| Compound | Symmetry | Case | Theory | Remark | Result |
|---|---|---|---|---|---|
| CaAu₈Al₄ | C2/m, #12 | neutral aluminum self-interstitial (Alᵢ), 26-atom host supercell, chemical potentials taken from the elemental phases | r2SCAN+SOC | - | ΔEf 0.53 eV |
| RhSn₂ | I4/mcm, #140 | substitutional arsenic impurity at the tin site (AsSn), 25% As doping | DFT-PBEsol | - | mean density of states in a window of roughly ±0.4 eV centred on EF 0.444 states/eV per atom |
| Rb₂CdPb | Cmcm, #63 | substitutional indium impurity at the lead site (InPb), substitution level 1/8 | hybrid DFT (HSE06) | doubtful | calculated largest eigenvalue gap in the neighborhood of the Fermi level 0.397 eV; calculated energy gap between occupied and unoccupied states 0.397 eV |
| (100)-oriented La₄GaSb surface | C2/c, #15 | 8.2 Å thick film | DFT (r2SCAN) | - | mean nearest-neighbour (NN) spacing 3.087 Å; film thickness (nucleus to nucleus) 7.224 Å; shortest nearest-neighbor distance 2.941 Å |
| Ba₅Co₅O₁₄ | P3̄m1, #164 | - | DFT (r2SCAN) | - | ΔHf -2.07 eV/atom |
| GaB₄As₃PSb | P1, #1 | - | PET-OMAD-S (machine-learned potential) | - | longitudinal wave velocity of the polycrystalline aggregate 6.561 km s⁻¹; transverse acoustic velocity vT in polycrystalline form 3.981 km s⁻¹; elastic-constant Debye temperature TD 526.1 K |
| BaSr3Bi2S | I4mm | - | DFT (r2SCAN) | doubtful: the cell and its end members may not have kept one structure | formation energy referenced to the I4/mmm phases of Sr₄Bi₂S and Ba₄Bi₂S -39.79 meV atom⁻¹ |
| Mo₂Ru₃Si₃Ge₂ | P2/m, #10 | - | DFT (r2SCAN) | - | a-axis lattice constant 6.751 Å; b-axis lattice constant 2.933 Å; unit cell dimension c 6.795 Å |
| Ba₄Ta₂O₉ | P6₃/m, #176 | - | HISS+SOC | - | calculated largest eigenvalue gap in the neighborhood of the Fermi level 6.364 eV; calculated energy gap between occupied and unoccupied states 6.364 eV |
| (112̄0)-oriented Li₂UN₂ surface | P3̄m1, #164 | 5.2 Å thick film | PBEsol+SOC | doubtful | magnetization M 0.08 μ_B/atom |
| La2PTe | R-3m | neutral Te vacancy, 28-atom cell, from the pure elements | DFT-PBEsol | - | ΔEf 3.94 eV |
| Na₂MnSnSe₄ | I4̄, #82 | neutral sodium monovacancy (VNa) (site 1 of 2), 32-atom host supercell | DFT (r2SCAN) | - | avg. 1NN radial relaxation around the defect (+ outward, − inward) -0.223 Å; largest host-atom relaxation distance 0.565 Å |
| CaRhGeSi2 | I4mm | (100) surface, 6.2 Å film | WC | doubtful | mean density of states in a window of roughly ±0.2 eV centred on EF 0.429 states/eV per atom |
| (112̄0)-oriented CsBiSTe surface | R3m, #160 | 13.0 Å thick film | r2SCAN+D4 | - | electron affinity (EA) 2.25 eV |
| Ge3Si2 | Imm2 | P substituting for Si (site 2 of 4), 1 in 20 | hybrid DFT (HSE06) | - | calculated energy gap between occupied and unoccupied states 0.000 eV |
| CuAl₅ | P6̄m2, #187 | neutral aluminum monovacancy (VAl) (site 3 of 3), 24-atom host supercell, Cu-rich regime | DFT (r2SCAN) | - | ΔEf 0.70 eV |